Q: What does r2SCAN+rVV10 give for trigonal Pr2GeBr2 in P-3m1, trigonal?
A: The effective mass of electrons is 0.29 m0.

Task: estimate the r2SCAN+rVV10 result for rhombohedral AuK2Cs3Sb2 in R-3m, rhombohedral.
Answer: effective mass of electrons 0.58 m0

Task: estimate the r2SCAN+rVV10 result for orthorhombic CdCs2Br3Cl in Immm, orthorhombic.
Answer: effective mass of electrons 0.48 m0

Task: estimate the r2SCAN+U+rVV10 result for cubic MnTl2Cl6 in Fm-3m, cubic.
Answer: effective mass of electrons 1.10 m0

Q: What does DFT (r2SCAN) give for LiSrTa2O6(OH) in Ama2?
A: The effective mass of electrons is 0.47 m0.

Q: What does DFT (r2SCAN) give for orthorhombic SrSc2O4 (strontium scandate) in Cmcm, orthorhombic?
A: The effective mass of electrons is 0.80 m0.

Task: estimate the DFT (r2SCAN) result for SrGa2As2 in P63/mmc.
Answer: effective mass of electrons 0.06 m0

Task: estimate the DFT (r2SCAN) result for Na3Li3CdCl8 in R-3m.
Answer: effective mass of electrons 0.53 m0

Q: What does r2SCAN+rVV10 give for C4H14Br4N2Sn in P21/c?
A: The effective mass of electrons is 2.00 m0.

Task: estimate the DFT (r2SCAN) result for phase Pi Al3Si2O10H3.
Answer: effective mass of electrons 0.43 m0

Task: estimate the r2SCAN+rVV10 result for monoclinic YS2H2I in P2_1/m, monoclinic.
Answer: effective mass of electrons 0.77 m0

Q: What does r2SCAN+U give for MnNbVO6 in Pca21?
A: The effective mass of electrons is 4.10 m0.

Task: estimate the r2SCAN+rVV10 result for monoclinic CrBi3Se6 in P2_1/m, monoclinic.
Answer: effective mass of electrons 0.69 m0

Task: estimate the r2SCAN+rVV10 result for CdCl2-type anhydrous magnesium chloride.
Answer: effective mass of electrons 0.38 m0

Q: What does DFT (r2SCAN) give for Li2ZnPdF8 in Cmmm?
A: The effective mass of electrons is 8.00 m0.

Task: estimate the r2SCAN+rVV10 result for C6H8CaN2O8S2 in P-1.
Answer: effective mass of electrons 5.40 m0

Q: What does r2SCAN+rVV10 give for monoclinic Sr3As2F in C2/c, monoclinic?
A: The effective mass of electrons is 1.50 m0.

Task: estimate the r2SCAN+rVV10 result for monoclinic PuHgCl6 in C2/m, monoclinic.
Answer: effective mass of electrons 8.70 m0

Task: estimate the r2SCAN+rVV10 result for C14H10Br2N2 in P21/c.
Answer: effective mass of electrons 2.60 m0

Task: estimate the DFT (r2SCAN) result for La3InO6 in Cmc21.
Answer: effective mass of electrons 0.60 m0

Q: What does r2SCAN+rVV10 give for monoclinic C2H8Co2O8P2 in P2_1/c, monoclinic?
A: The effective mass of electrons is 45.00 m0.

Task: estimate the r2SCAN+U result for orthorhombic Na2CaVO9P2 in Pnma, orthorhombic.
Answer: effective mass of electrons 15.00 m0

Q: What does DFT (r2SCAN) give for monoclinic BaTcP2O8 in C2/m, monoclinic?
A: The effective mass of electrons is 19.00 m0.

Q: What does DFT (r2SCAN) give for Cs3(B12H12)At in R-3m?
A: The effective mass of electrons is 0.40 m0.

Q: What does DFT (r2SCAN) give for wadeite-type ZrRb2Si3O9?
A: The effective mass of electrons is 0.65 m0.

Q: What does r2SCAN+rVV10 give for RbYTiS4 in P21/m?
A: The effective mass of electrons is 2.50 m0.

Q: What does DFT (r2SCAN) give for tetragonal NiNa2KO2 in I4/mmm, tetragonal?
A: The effective mass of electrons is 31.00 m0.

Task: estimate the DFT (r2SCAN) result for trigonal LaLi3Sb2 in P-3m1, trigonal.
Answer: effective mass of electrons 0.34 m0

Q: What does DFT (r2SCAN) give for tetragonal Na2ClF in P4/nmm, tetragonal?
A: The effective mass of electrons is 0.47 m0.

Q: What does r2SCAN+rVV10 give for orthorhombic MnGdRbS3 in Cmcm, orthorhombic?
A: The effective mass of electrons is 3.00 m0.

Q: What does r2SCAN+rVV10 give for monoclinic AgKRbAs in P2_1/m, monoclinic?
A: The effective mass of electrons is 0.41 m0.

Q: What does r2SCAN+rVV10 give for tetragonal Hg2AgBSe4 in I-4, tetragonal?
A: The effective mass of electrons is 0.04 m0.